Simulation summary

With r2SCAN on HSE06 geometries, we obtain for the C–Fe complex (C$_{O}$–Fe$_{Ga}$) in monoclinic gallium oxide (charge +1, spin 2, on the Ga site with 6 O at a mean 2.00 Å and the O site with 3 Ga at a mean 1.87 Å, about Cs symmetry, nucleus: Ga with 6 O at 1.93 to 2.08 Å, 3.08 Å from the atom with the most spin, mean of 2 alike) (remark: may be spin-contaminated; the isotropic part lacks core polarization; in a test radical the isotropic part was over 25% off the all-electron value) an isotropic ⁶⁹Ga hyperfine coupling a of 6.83 MHz and an axial ⁶⁹Ga hyperfine coupling b (A∥ = a + 2b) of 0.82 MHz.
With DD-PBE0 on HSE06 geometries, we obtain for Mn on Ga's site in zinc-blende GaAs (F-43m) (charge -1, spin 5/2, about Td symmetry, nucleus: Ga with 4 As at 2.45 to 2.46 Å, 6.93 Å from the atom with the most spin, mean of 12 alike) (remark: the isotropic part lacks core polarization) an isotropic ⁶⁹Ga hyperfine coupling a of 0.70 MHz and an axial ⁶⁹Ga hyperfine coupling b (A∥ = a + 2b) of 0.05 MHz.
With DFT-HSE06, we obtain for the Mn–O complex (Mn$_{Ga}$–O$_{N}$) in GaN (gallium nitride) (charge 0, spin 5/2, about Cs symmetry, nucleus: Ga with 4 N at 1.91 to 1.96 Å, 3.16 Å from the atom with the most spin, mean of 2 alike) (remark: the isotropic part lacks core polarization) an isotropic ⁶⁹Ga hyperfine coupling a of 7.36 MHz and an axial ⁶⁹Ga hyperfine coupling b (A∥ = a + 2b) of 0.62 MHz.
With PBEsol on HSE06 geometries, we obtain for the Ga–In complex (Ga$_{Sn}$–In$_{Sn}$) in cassiterite (tin dioxide) (charge -1, spin 1/2, about Cs symmetry, nucleus: Ga with 6 O at 1.91 to 2.13 Å, part of the defect, 2.13 Å from the atom with the most spin) (remark: the isotropic part lacks core polarization) an isotropic ⁶⁹Ga hyperfine coupling a of -43.8 MHz and an axial ⁶⁹Ga hyperfine coupling b (A∥ = a + 2b) of 0.32 MHz.
Calculations on the Ga–Zn complex (Ga$_{Al}$–Zn$_{Al}$) in corundum (alumina) (charge 0, spin 1/2, about C1 symmetry, nucleus: Ga with 6 O at 1.89 to 2.09 Å, part of the defect, 4.26 Å from the atom with the most spin) with DD-PBE0 on HSE06 geometries (remark: HSE06, which gave the structure, may spread the hole too far; the isotropic part lacks core polarization) yield an isotropic ⁶⁹Ga hyperfine coupling a of -7.30 MHz and an axial ⁶⁹Ga hyperfine coupling b (A∥ = a + 2b) of 0.22 MHz.
With DD-PBE0 on HSE06 geometries, we obtain for Ga on Al's site next to Hf on Al's site in wurtzite AlN (P63mc) (charge 0, spin 1/2, about C1 symmetry, nucleus: Ga with 4 N at 1.93 to 1.95 Å, part of the defect, 3.14 Å from the atom with the most spin) (remark: rough, as it's sensitive to the k-mesh; the isotropic part lacks core polarization) an isotropic ⁶⁹Ga hyperfine coupling a of -11.4 MHz and an axial ⁶⁹Ga hyperfine coupling b (A∥ = a + 2b) of -0.91 MHz.
With PBEsol on HSE06 geometries, we obtain for Ga at the Ge position (Ga$_{Ge}$) in rutile germanium dioxide (P4$_2$/mnm) (charge 0, spin 1/2, about Cs symmetry, nucleus: Ga with 6 O at 1.88 to 2.06 Å, part of the defect, 2.06 Å from the atom with the most spin) (remark: the isotropic part lacks core polarization) an isotropic ⁶⁹Ga hyperfine coupling a of -28.7 MHz and an axial ⁶⁹Ga hyperfine coupling b (A∥ = a + 2b) of -0.32 MHz.
With PBEsol on HSE06 geometries, we obtain for Cu at the Ga position (Cu$_{Ga}$) in GaP (gallium phosphide) (charge -1, spin 1/2, about C1 symmetry, nucleus: Ga with 4 P at 2.34 to 2.37 Å, 3.87 Å from the atom with the most spin) (remark: the isotropic part lacks core polarization) an isotropic ⁶⁹Ga hyperfine coupling a of -20.3 MHz and an axial ⁶⁹Ga hyperfine coupling b (A∥ = a + 2b) of -0.60 MHz.
With DD-PBE0 on HSE06 geometries, we obtain for the Al–Ga complex (Al$_{Zr}$–Ga$_{Hf}$) in ordered Hf$_{0.5}$Zr$_{0.5}$O$_2$ (Pc) (polar orthorhombic phase, Hf and Zr in alternate (001) planes, charge -1, spin 1/2, about C1 symmetry, nucleus: Ga with 5 O at 1.92 to 2.12 Å, part of the defect, 2.31 Å from the atom with the most spin) (remark: this charge is never the stable one; the isotropic part lacks core polarization) an isotropic ⁶⁹Ga hyperfine coupling a of -22.5 MHz and an axial ⁶⁹Ga hyperfine coupling b (A∥ = a + 2b) of -0.25 MHz.